Computed values

NH<sub>2</sub>NH adsorbed on the Ru (0001) facet
functional: rev-vdW-DF2
nearest surface Ru distance from adsorbate N: 2.12 Å
N–H bond distance in the adsorbate: 1.03 Å
N-N bond length of the adsorbed species: 1.45 Å

N2H4 adsorbed on bare RuAl(110), coverage 1.00 per nm², intact
functional: vdW-DF2
minimum N-Ru distance between adsorbate N and surface Ru: 2.33 Å

NMe3 adsorbed on bare RuO2(110), adsorbed as the whole molecule, 0.85 per square nanometre
functional: rev-vdW-DF2
minimum N-Ru distance between adsorbate N and surface Ru: 2.30 Å